Simulation summary

Crystal, Symmetry, Case, Functional, Remark, Result
bare GaAs(110), -, "etch step (*As)2(*AsF)GaF → the surface without it + GaF(g) (GaF leaving; once the site has reacted with 1 F2), 1.35 nm² cell", r2SCAN+rVV10, a structure isn't fully relaxed; it's only for a move to another site; the saddle may be that of another motion, zero-point correction to the activation barrier -0.05 eV
MgO, Fm-3m, "Re on Mg's site, charge -1, no free-carrier scattering, 1e20 defects/cm³", HSE06 (partly with r2SCAN force constants) + T-matrix and Boltzmann transport, the same calculation in r2SCAN missed its lab check on dopants that give free carriers; the defect's scattering is probably a little low, mean phonon-defect scattering rate from the force-constant change alone (2 THz) 0.85 ns⁻¹; mean phonon-defect scattering rate from the force-constant change alone (3 THz) 4.9 ns⁻¹; mean phonon-defect scattering rate from the force-constant change alone (4 THz) 18 ns⁻¹; mean phonon-defect scattering rate from the force-constant change alone (6 THz) 110 ns⁻¹; mean phonon-defect scattering rate from the force-constant change alone (8 THz) 110 ns⁻¹; mean phonon-defect scattering rate from the force-constant change alone (12 THz) 150 ns⁻¹